## BaAl2Si2O8 (C2/c)
r2SCAN meta-GGA results
static dielectric constant: 7.2
lab value: static permittivity 6.5 (celsian, ceramic)

## BaSn(BO$_3$)$_2$ (R$\bar{3}$, no. 148)
r2SCAN meta-GGA results
static dielectric constant: 10.1
lab value: static permittivity 8.5 (dolomite type, ceramic, at 1 MHz)

## aluminum arsenate (I4$_1$md, no. 109)
r2SCAN meta-GGA results
static dielectric constant: 13.8

## ordered Rb$_{0.5}$Na$_{0.5}$MgF$_3$ (Pmc2$_1$, no. 26)
r2SCAN meta-GGA results
static dielectric constant: 10.5